chalcopyrite BeSnP₂, temperature: 300
functional: Boltzmann equation in PBEsol
mean lattice thermal conductivity at 300 K by the Boltzmann equation in PBEsol: 31.13 W/(m K)
lattice thermal conductivity in its worst direction at 300 K by the Boltzmann equation in PBEsol: 29.21 W/(m K)
ratio of the best direction's lattice thermal conductivity to the worst's at 300 K by the Boltzmann equation in PBEsol: 1.10
mean width of the phonons, as a share of their frequency, at 300 K by the Boltzmann equation in PBEsol: 0.34 %
share of the lattice thermal conductivity that is tunnelling between modes at 300 K by the Boltzmann equation in PBEsol: 0.41 %

magnesium aluminate spinel, temperature: 300
functional: Boltzmann equation in PBEsol
mean lattice thermal conductivity at 300 K by the Boltzmann equation in PBEsol: 33.25 W/(m K)
lattice thermal conductivity in its worst direction at 300 K by the Boltzmann equation in PBEsol: 33.25 W/(m K)
ratio of the best direction's lattice thermal conductivity to the worst's at 300 K by the Boltzmann equation in PBEsol: 1.00
mean width of the phonons, as a share of their frequency, at 300 K by the Boltzmann equation in PBEsol: 0.80 %
share of the lattice thermal conductivity that is tunnelling between modes at 300 K by the Boltzmann equation in PBEsol: 3.52 %
expt.: thermal conductivity = 15 W/(m K) (ceramic)

Tl₂Ta₂Si₃O₁₂ [No. 198], temperature: 300
functional: Boltzmann equation in PBEsol
mean lattice thermal conductivity at 300 K by the Boltzmann equation in PBEsol: 0.72 W/(m K)
lattice thermal conductivity in its worst direction at 300 K by the Boltzmann equation in PBEsol: 0.72 W/(m K)
ratio of the best direction's lattice thermal conductivity to the worst's at 300 K by the Boltzmann equation in PBEsol: 1.00
mean width of the phonons, as a share of their frequency, at 300 K by the Boltzmann equation in PBEsol: 6.90 %
share of the lattice thermal conductivity that is tunnelling between modes at 300 K by the Boltzmann equation in PBEsol: 79.63 %